Calculated properties

| compound | space group | method | result |
|---|---|---|---|
| BaCaPdSi3 | Fmmm | r²SCAN | volume 23.4 Å³ per atom |
| Sr22Nb10O47 | #1 | r2SCAN+SOC | valence spin splitting 0.00 meV; conduction spin splitting 0.00 meV; conduction spin splitting coefficient α 0.06 eV Å |
| Sn6As2Te3S | #12 | r2SCAN+rVV10 | permittivity at 633 nm (ε1) -16; permittivity at 633 nm (ε2) 50 |
| ordered Mg0.75Zn0.25O | #221 | r²SCAN | bulk modulus 173 GPa |
| V5Ga4 | #139 | r²SCAN | volume 14.1 Å³ per atom |
| AgCu2PS4 | Pmn21 | r²SCAN | electron mass (along a) 0.27 m_e; electron mass (along c) 0.29 m_e; electron mass (along b) 0.31 m_e |
| C18H13ClN2O | #2 | r2SCAN+rVV10 | formation energy 0.00 eV per atom |
| CeMgInCl6 | #163 | r2SCAN+U | formation energy -2.09 eV per atom |